DFT results

tetragonal tantalum nitride Ta4N5 in I4/m, vanadium incorporated on the Ta sublattice by r2SCAN meta-GGA (remark: not checked against measurements) → heat of solution of vanadium (references: bulk V and bulk Ta) -0.09 eV
tetragonal Ru-Al compound Ru2Al3 in I4/mmm, boron trapped by the ruthenium vacancy, B coordinated by 4 Ru and 1 Al, one Al displaced from its site onto the Ru sublattice, vacancy formation energy included, B from B2H6 with H2 as by-product, removed Ru referenced to elemental Ru by r2SCAN meta-GGA (remark: not checked against measurements) → heat of solution without zero-point correction 2.49 eV, ZPE-corrected solution energy 2.14 eV
cubic trimolybdenum silicide (Mo3Si) in Pm-3n, Ga incorporated on the Si sublattice (GaSi) by RPBE on r²SCAN geometries (remark: not checked against measurements) → heat of solution of gallium (references: bulk Ga and bulk Si) 0.60 eV
cubic trinickel silicide (Ni3Si) in Pm-3m, Sc incorporated on the Si sublattice (ScSi) by RPBE on r²SCAN geometries (remark: not checked against measurements) → heat of solution of scandium (references: bulk Sc and bulk Si) 0.54 eV
RuSi in Pm-3m, Co on Ru's site, rich limits set by the pure elements or spontaneous vacancies, ignoring other compounds by optB86b-vdW on r²SCAN geometries (remark: not checked against measurements; a structure wasn't relaxed in its final electronic state) → solution energy of Co under Ru-rich conditions, relative to bulk Co 0.26 eV, solution energy of Co under Si-rich conditions, relative to bulk Co -0.34 eV
Ni2Al3 in P-3m1, Nb on Ni's site by r2SCAN meta-GGA (remark: not checked against measurements; may not be converged with the cell's size) → heat of solution of niobium (references: bulk Nb and bulk Ni) 3.95 eV
hexagonal molybdenum monophosphide (MoP) in P-6m2, Au incorporated on the Mo sublattice (AuMo) by RPBE on r²SCAN geometries (remark: not checked against measurements) → heat of solution of gold (references: bulk Au and bulk Mo) 3.46 eV
orthorhombic zirconium disilicide (ZrSi2) in Cmcm, interstitial S atom (S(i)), most stable configuration, S chemical potential from H2S (reactant) and H2 (product) by RPBE on rescaled r²SCAN geometries (remark: not checked against measurements) → heat of solution without zero-point correction 3.54 eV, dissolution energy with r2SCAN zero-point correction 3.45 eV
tetragonal Ti2CN in I4_1/amd, Ta incorporated on the Ti sublattice (TaTi), ordered alloy by optB86b-vdW on r²SCAN geometries (remark: not checked against measurements) → heat of solution of tantalum (references: bulk Ta and bulk Ti) 0.85 eV
Re in P63/mmc, Pt on Re's site by r2SCAN meta-GGA (remark: not checked against measurements) → heat of solution of Pt from bulk platinum -0.76 eV
an extra Ni atom in amorphous GeS2, charge -1, Fermi level at mid-gap, mean over cells' lowest sites by PBEsol on r²SCAN geometries (remark: not checked against measurements; a learned potential made the glass; the guest binds to a flaw of the glass in some cells; the glass settled further in some cells) → incorporation energy with respect to bulk Ni 0.22 eV, E_sol (ref. free Ni atom) -5.24 eV
NbAl3 in I4/mmm, Co on Nb's site, rich limits set by the pure elements or spontaneous vacancies, ignoring other compounds by optB86b-vdW on r²SCAN geometries (remark: not checked against measurements) → solution energy of Co under Nb-rich conditions, relative to bulk Co 1.53 eV, solution energy of Co under Al-rich conditions, relative to bulk Co -0.15 eV